Q: What does PBEsol give for monoclinic Mg3CdZn2O6 (Cm, No. 8)?
A: The minimum first-shell distance around Zn is 1.962 Å and the maximum first-shell Zn–neighbour separation r_max is 2.004 Å.

Q: What does PBE give for Sc3Zn2InO8 (Cm)?
A: The minimum first-shell distance around Zn is 1.989 Å and the maximum first-shell Zn–neighbour separation r_max is 2.067 Å.